Simulation summary

Calculations on Tl4VBr7 (space group C2/m) with HSE06 yield a computed bandgap energy of 1.6 eV.
Calculations on FeV4O12 (space group P1) with HSE06 yield a computed bandgap energy of 2.7 eV.
Calculations on SrPtGeSi2 (space group I4mm) with HSE06 yield a computed bandgap energy of 0.0 eV.
Calculations on PdAu8Al2 (space group C2/m) with r²SCAN yield a computed bandgap energy of 0.0 eV.
Calculations on BaSrCaWO6 (space group Cm) with HSE06 yield a computed bandgap energy of 4.5 eV.
With HSE06, we obtain for Cs2TaNiS4 (space group Fddd) a computed bandgap energy of 2.6 eV.
Calculations on K2SbBr5 (space group C2) with HSE06 yield a computed bandgap energy of 2.3 eV.
With r²SCAN, we obtain for Ti3RuIr2 (space group P4/mmm) a computed bandgap energy of 0.0 eV.
Calculations on ScZr3Rh4 (space group Pmmm) with r²SCAN yield a computed bandgap energy of 0.0 eV.
With HSE06, we obtain for PuS2Br2 (space group C2/m) a computed bandgap energy of 1.4 eV.
Calculations on Tl5Sn3Cl12 (space group P-62m) with r2SCAN+rVV10 yield a computed bandgap energy of 0.0 eV.
With HSE06, we obtain for Ba2MgAs2 (space group Ibam) a computed bandgap energy of 1.2 eV.
With r²SCAN, we obtain for Nb12RhSn3 (space group Pmmm) a computed bandgap energy of 0.0 eV.
With HSE06, we obtain for C9H13CuIN9S3 (space group P-1) a computed bandgap energy of 2.5 eV.
Calculations on CsNiUSe3 (space group Cmcm) with r2SCAN+rVV10 yield a computed bandgap energy of 0.0 eV.
With HSE06, we obtain for Na2CaLaF8 (space group Pmmm) a computed bandgap energy of 0.0 eV.
Calculations on CsCuH2F8 (space group C2/m) with HSE06 yield a computed bandgap energy of 2.6 eV.
With HSE06, we obtain for MgMn2O4 (space group I41/a) a computed bandgap energy of 2.8 eV.
With HSE06, we obtain for Cs2Pd2ThTe4 (space group C2/m) a computed bandgap energy of 0.0 eV.
With HSE06, we obtain for ZrSnGe2O7 (space group C2) a computed bandgap energy of 4.1 eV.
Calculations on ZrV2Al5 (space group I4/mmm) with r²SCAN yield a computed bandgap energy of 0.0 eV.
With HSE06, we obtain for Ba2UVO6 (space group R-3m) a computed bandgap energy of 2.3 eV.
Calculations on GdInI6 (space group C2) with HSE06 yield a computed bandgap energy of 2.4 eV.
Calculations on AgTi4Te8 (space group F-43m) with HSE06 yield a computed bandgap energy of 0.0 eV.